DFT results

* orthorhombic Cu1 Si1 Ti1 [Pnma, no. 62]: PBE density 5.57 g/cm³, energy above competing phases -34 meV/atom, cohesive energy 5.00 eV/atom, states at Fermi level 0.64 per eV per atom
* triclinic Ca1 Na1 O9 P3 [P-1, no. 2]: r2SCAN density 2.86 g/cm³, energy above competing phases -1 meV/atom, cohesive energy 5.39 eV/atom; vs measured: density 2.865 g/cm³ (triclinic, crystalline polyphosphate fibre)
* LuScF6 [Fm-3m]: r2SCAN density 3.89 g/cm³, energy above competing phases 38 meV/atom, cohesive energy 5.99 eV/atom
* cubic Al1 N2 Pt1 Ti6 [Fm-3m, no. 225]: r2SCAN density 6.49 g/cm³, cohesive energy 5.88 eV/atom, states at Fermi level 0.83 per eV per atom